ScTi₄In₅ [P4/mmm, No. 123]
functional: optPBE-vdW
remark: doubtful
density of states within about 0.2 eV of the Fermi level: 0.799 states/eV per atom
spin polarisation near the Fermi level: 7.78 %
largest spin moment on one atom: 0.408 μB

W3Mo3Pt2 [P4mm], Mn substituting for W (next to 2 Mo, 4 Pt and 6 W), 1 in 12
functional: LDA
density of states within about 0.4 eV of the Fermi level: 0.849 states/eV per atom
spin polarisation near the Fermi level: -2.25 %
net spin moment of the cell: 1.47 μB
largest spin moment on one atom: 1.634 μB

Mg₂Zn₃Se₄Te(112̄0) [R3m, No. 160], 6.2 Å thick layer
functional: WC
electron affinity: 3.32 eV

PbRuTeO6 [P312], neutral Pb interstitial, 27-atom cell
functional: BEEF-vdW
net spin moment of the cell: 4 μB
largest spin moment on one atom: 1.242 μB